Simulation summary

At the r²SCAN level, Al5GaPN5 (space group Cm) (remark: doubtful: it includes the strain energy of another functional's geometry) shows an energy of mixing ΔE_mix (reference states: Ga6PN5 and Al6PN5, both in space group Cm) of -2.600 meV/atom.